formula & symmetry & theory & result \\
\hline
PtGe2Se4 & P2/m & DFT-r2SCAN & heat of formation -0.35 eV per atom \\
LaCuGeTe3 & Cmcm & r²SCAN+rVV10 & magnetization M 0.00 Bohr magnetons per atom \\
YAcO2Te & Cmcm & DFT-HSE06 & atomic volume 22.0 Å^3/atom \\
Bi2InSe4I & P3m1 & r²SCAN+rVV10 & heat of formation -0.52 eV per atom \\
ZrPdP & Pnma & DFT-r2SCAN & heat of formation -1.16 eV per atom \\
Cs2GeTeSe2 & C2/m & G0W0 with spin-orbit coupling & computed bandgap energy 2.93 eV \\
inverse perovskite Sr3GeO & Pnma & r²SCAN+rVV10 & computed direct gap Eg^dir 0.54 eV \\
SbOBr & Pnma & r²SCAN+rVV10 & magnetization M 0.00 Bohr magnetons per atom \\
YH & P-3m1 & DFT-PBEsol & electron-phonon resistivity at 300 K 26.2 μΩ·cm \\
La4O2N2Se & R3m & r²SCAN, of the electrons alone, at long wavelengths & n 2.549; Δn 0.149 \\
LiZnAuBr4 & Pc & r²SCAN+rVV10 & magnetization M 0.00 Bohr magnetons per atom \\
PtHfSe2S2 & R-3m & r²SCAN+D4 & atomic volume 23.1 Å^3/atom \\